At the r2SCAN+SOC level, Y6C2N [C2/m] (remark: doubtful: it includes the strain energy of another functional's geometry) shows a formation energy from the elements of -0.7 eV/atom.
At the PBEsol level, mitrofanovite Pt3Te4 [R-3m] (remark: doubtful: two programs disagree under PBEsol) shows a formation energy from the elements of -0.4 eV/atom.
According to r2SCAN, a neutral Hg-on-Zn antisite defect in Hg2Zn2OF6 [Fd-3m] (44-atom cell) has a mean radial shift ⟨Δr⟩ of the defect's first neighbours (negative if inward) of 0.225 angstrom and a maximum host-atom displacement of 0.323 angstrom.
At the r2SCAN level, a neutral Pt-on-Zn antisite in La3Pt2NiZn3 [P-62m] (27-atom cell) shows a near-Fermi-level density of states (DOS, window half-width ≈ 0.4 eV) of 0.615 states/eV per atom.
According to r2SCAN+D3(BJ), W2Mo2S5Te3 [Pm] has a length of lattice vector a of 5.703 angstrom, a length of lattice vector b of 3.297 angstrom and a unit cell dimension c of 13.10 angstrom.
At the AM05 level, the (100) surface of Rb5Au3O2 [Pbam] (11.0 Å film) shows a VBM depth below vacuum of 2.3 eV.
According to PET-OMAD-S (machine-learned potential), the (001) surface of ScSbTe [Pnma] (14.5 Å film) has a specific surface energy of 0.6 J/m2.
At the PBEsol level, In2Ga4PAs5 [P3m1] shows an isotropic shear modulus μ (Hill approximation) of 35.34 GPa, a Hill Young's modulus EH of 89.53 GPa, an elastic modulus C11 of 114.3 GPa, an elastic modulus C12 of 44.24 GPa and an elastic modulus C13 of 30.21 GPa.
At the TPSS level, NbMnNiAl [F-43m] shows a calculated bandgap of 0.0 eV.
According to PBEsol, a neutral Au vacancy (12-fold site) in Au8AgIn2 [Immm] (33-atom cell) has a near-Fermi-level density of states (DOS, window half-width ≈ 0.4 eV) of 0.321 states/eV per atom.
At the BEEF-vdW level, Sc3S4 [Cmmm] shows a near-Fermi-level density of states (DOS, window half-width ≈ 0.4 eV) of 0.311 states/eV per atom, an isotropic shear modulus μ (Hill approximation) of 49.43 GPa, a Hill Young's modulus EH of 119.5 GPa and a Poisson's ratio (Voigt–Reuss–Hill average) of 0.209.
At the PBEsol level, a (010) film of CaIr2B2 (about 9 Å thick, with Sr for the outermost Ca) shows an average nearest-neighbor distance of 2.197 angstrom, a geometric thickness (center to center of the outermost atoms) of 7.758 angstrom and a nearest-neighbour separation between a substitutional atom and the host film of 3.046 angstrom.
At the r2SCAN level, the (111) surface of Cs2WBr6 [Fm-3m] (12.2 Å film) shows a WF of 4.1 eV.
At the HSE06 level, V5Mo3 (110) [P4/mmm] (10.7 Å film) shows a WF of 4.8 eV.
According to HSE06, HgGeSb2 (110) [I-42d] (11.2 Å film) has a VBM depth below vacuum of 4.7 eV.
At the optB88-vdW level, Bi substituting for S (next to 3 Cr and 1 Ni) in Cr4NiGaS8 [I-4m2] (1 in 16) shows a near-Fermi-level density of states (DOS, window half-width ≈ 0.4 eV) of 0.438 states/eV per atom, a spin polarization near the Fermi level of 27.52 %, a net spin magnetisation per cell of 21.07 μB and a maximum spin magnetic moment on a single atom of 2.855 μB.